Simulation summary

formula; system; method; remark; C_Q(²H) [MHz]; η (EFG)
amorphous InGaZnO₄ generated with a cooling rate of 270 K/ps; "H atom (of a hydroxyl; nearest O at 0.975 and 1.99 Å; its O has Ga at 2.01 Å (which has 4 O), Zn at 2.09 Å (5 O), In at 2.23 Å (5 O)) at an O vacancy holding two H (charge +2; as one H on metal and a hydroxyl; the missing O was bonded to 2 In, 1 Ga and 1 Zn; nearest metals Ga at 1.7 Å, Zn at 2.2 Å, In at 2.3 Å, In at 2.3 Å and In at 3.7 Å)"; HSE06 on r2SCAN geometries; "such values missed their lab check, which had only other elements; a learned potential made the glass"; 0.268; 0.00